[HSE] TlInI2 (thallium indium iodide) (No. 38): computed smallest direct band-gap energy Eg,dir = 1.97 eV
[GGA-PBEsol] LaB2 (lanthanum boride) (No. 191): magnetic moment per atom = 0.00 Bohr magnetons per atom
[GGA-PBEsol] InHfS2 (R-3m): formation energy per atom = -1.14 eV atom⁻¹
[r²SCAN] Li5S2Cl (Imm2): V/N = 17.3 A^3/atom
[Boltzmann equation in r²SCAN] CoPS (No. 198), temperature: 300: κl,avg at T = 300 K (r²SCAN) = 51.4 W m-1 K-1
[r²SCAN+rVV10, from the optical spectrum] PdCdAs (F-43m): plasma frequency of the Drude term = 5.90 eV
[r²SCAN] LiNbO2 (P63/mmc): effective hole mass mh* along the direction of largest mass = 2.00 m0, splitting between the top two valence bands at the VBM = 0.44 eV, smallest vertical gap to the next band up among states near the conduction band edge = 0.00 eV, closest approach in energy of the top valence band to the next lower band around the VBM = 0.18 eV, absolute CBM offset between spin channels = 0.00 eV, abs(Ev↑ − Ev↓) = 0.00 eV
[r²SCAN fit to orders, Monte Carlo] MnMgSeS (No. 129), transition: Néel: Néel temperature TN from a fit to the energies of magnetic orderings = 83 K
[Boltzmann transport at a constant relaxation time (r²SCAN's bands fitted to HSE06's, with spin-orbit coupling)] CuScTe2 (copper scandium telluride) (No. 156), temperature: 600, bands: hse06, doping: 20: p-type Seebeck coefficient S (CRTA, p = 10²⁰ cm⁻³, T = 600 K) = 124 μV K⁻¹, transport effective mass of holes for p = 10²⁰ cm⁻³ at 600 K = 0.35 m0, p-type Nv*K* at 600 K and a carrier density of 10²⁰ cm⁻³ = 1.7, peak thermoelectric power factor (PF) for holes at 600 K with a constant relaxation time of 10 fs = 12.3 μW/(cm K²), doping-optimized p-type power factor along the most favorable axis at 600 K for a 10 fs scattering time = 13.0 μW/(cm K²), best-to-worst-axis S²σ ratio at 600 K, at the hole concentration that maximizes the best-axis S²σ = 1.1
[HSE] BaAg2SnS4 (I222): computed smallest direct band-gap energy Eg,dir = 1.94 eV
[r²SCAN] BaSrMgTeO6 (F-43m): effective mass of electrons = 0.39 m0
[r²SCAN+rVV10] KLiPdAs2 (potassium lithium palladium arsenide) (No. 63) (remark: without LO-TO splitting): highest Γ-point phonon frequency = 304 cm-1